Calculated properties

* CoV (Pm-3m): r²SCAN lattice constant a 2.889 Å